First-principles data

Within PW91, a sheet of WMoTe4 is found to have a mean electron mass of 0.42 electron masses. Within r2SCAN+rVV10, Sn<sub>2</sub>OF<sub>2</sub> [C2/m] (-0.5% (001) biaxial strain) is found to have a mean electron mass of 0.77 electron masses. 15R-silicon carbide was studied in GFN1-xTB (tight binding), where its mean electron mass equals 0.55 electron masses. Experimentally, it has an electron mass of 1 m_e (15R). Within AM05, M'-lutetium tantalate (+1% uniaxial strain parallel to [010]) is found to have a mean electron mass of 1.97 electron masses.